Calculated properties

The etch step (*O)3SiF + HF(g) + HF(g) → (*O)2SiF2 + *OH + HF(g) (HF breaking the Si-O back bond, with a second HF as the proton's relay) on α-cristobalite SiO₂(101) with 4.9 NH₂ per nm² (1.63 nm² slab model) was studied in HSE06-D3(BJ)//r2SCAN+rVV10 with a CCSD(T) cluster correction (remark: r2SCAN+rVV10 missed its lab check on barriers; the surface is metastable, as it has a lower form), where its activation barrier (from the adsorbed state) equals 1.49 eV, its transition-state energy (relative to the separated reactants) equals 0.44 eV and its reverse barrier (from the adsorbed products) equals 0.64 eV.